PbMg7S6Se2 in P3m1, trigonal by PET-MAD-S 1.6 (machine-learned potential) -> mean atomic volume 24.9 Å³/atom